Calculated properties

* monoclinic ordered GaTe₀.₂₅Se₀.₇₅ [Cm]: TASK hole conductivity effective mass (directional harmonic mean) 0.393 m₀
* MnFe5Ni2 [I4/mmm]: DFT (PBEsol) mean atomic volume 11.0 A^3/atom
* rhombohedral RbAgC₂N₂ [R-3m]: DFT (PBEsol) elastic stiffness coefficient c13 13.07 GPa, elastic stiffness coefficient c33 49.25 GPa, elastic stiffness coefficient c44 0.42 GPa, median optical excitation energy 8.558 eV, polycrystalline Poisson's ratio ν (Hill average) 0.415
* BNH5Br [Cmc21]: MS0 computed minimum vertical band gap 6.141 eV